r²SCAN+U gives a random alloy of Fe0.25In1.75O3 in R-3c a volume of 12.4 Å³/atom.